Compound	Case	Theory	Remark	Result
B-substituted wurtzite Al0.75Sc0.25N (4.17% cation-site substitution)	stress-free, one quasi-random Al34Sc12B2N48 cell	r²SCAN+rVV10	this method missed its lab check	electromechanical coupling kt² 15.0 %
isolated H⁰–Pt⁰ atom pair	lowest electronic state found, relative to the separate atoms	scalar-relativistic r²SCAN	not checked against measurements; lacks spin-orbit coupling, which matters here	interaction energy (1 Å apart) 4.098 eV; interaction energy (1.1 Å apart) 0.409 eV; interaction energy (1.2 Å apart) -1.735 eV; interaction energy (1.3 Å apart) -2.911 eV
product complex for the gas-phase ligand-exchange reaction Ga(C2H5)3 + Al(CH3)3 → Ga(C2H5)2(CH3) + Al(C2H5)(CH3)2	singlet	ωB97X-D3(BJ)	-	Ga-C distance (bond that the reaction breaks) 3.67 Å; Ga-C Mayer bond order (bond that the reaction breaks) 0.00; Al-C distance (bond that the reaction breaks) 2.13 Å; Al-C Mayer bond order (bond that the reaction breaks) 0.58; Ga-C distance (bond that the reaction forms) 2.18 Å; Ga-C Mayer bond order (bond that the reaction forms) 0.57
gaseous SnH(NMe2)	name: (dimethylamido)hydridotin	binary-encounter-Bethe (BEB) theory on Hartree-Fock orbitals with an ωB97M-V threshold	not checked against measurements	electron-impact ionization rate coefficient (Maxwellian electrons, kT = 2 eV) 7.4e-16 m³/s; electron-impact ionization rate coefficient (Maxwellian electrons, kT = 3 eV) 4.5e-15 m³/s; electron-impact ionization rate coefficient (Maxwellian electrons, kT = 5 eV) 2.3e-14 m³/s; electron-impact ionization rate coefficient (Maxwellian electrons, kT = 10 eV) 1e-13 m³/s